Computed values

Compound & System & Theory & Remark & E(relaxed slab) + E(departed species at rest) − E(initial slab) − E(free projectile) [eV] \\
\hline
initially bare monoclinic HfO2(-111), after adding 10.7 HF per nm² & one impact of a neutral 50 eV Ar atom, incident along the normal, on a line that passes 1.26 Å from H 0.3 Å below the top and 1.79 Å from F 0.2 Å below the top, slab at 0 K & r²SCAN+rVV10 on r²SCAN geometries & not checked against measurements; a longer run might end differently; one trajectory, not a mean & 1.45 \\
a-SiO$_{2}$ with an areal Si-CH$_{3}$ density of 4.1 per nm² & one impact of a neutral 25 eV Xe atom, incident along the normal, aimed at a point 0.1 Å from the highest Si atom, on a line that passes 1.28 Å from H 1.7 Å above the top and 1.40 Å from C 0.8 Å above the top, slab at 0 K & PBEsol on r²SCAN geometries & not checked against measurements; one trajectory, not a mean; a learned potential made the glass; too near zero to tell its sign & -0.03 \\
Si(111) with one chemisorbed hydrogen atom on every atop site & one impact of a neutral 25 eV Ar atom, incident along the normal, aimed at a point 0.1 Å from the highest Si atom, on a line that passes 0.10 Å from H 1.5 Å above the top and 0.10 Å from Si at the top, slab at 0 K & PBEsol on r²SCAN geometries & not checked against measurements; one trajectory, not a mean & 7.99 \\